Calculated properties

1. tetragonal zinc selenide (P4/nmm): PBEsol+D3(BJ) (remark: doubtful: it includes the strain energy of another functional's geometry) energy difference ΔE with respect to the zincblende phase 147.3 meV atom⁻¹
2. NaCl-type cadmium sulphide, starting from the Pmmn structure: PBEsol energy difference ΔE with respect to the zincblende phase 83.43 meV atom⁻¹
3. 6H-silicon carbide, P63mc starting geometry (form 2): EDIP (force field) energy difference ΔE with respect to the zincblende phase 0.00 meV atom⁻¹
4. wurtzite gallium phosphide (P63mc): PBE (remark: doubtful: it includes the strain energy of another functional's geometry) energy difference ΔE with respect to the zincblende phase 11.30 meV atom⁻¹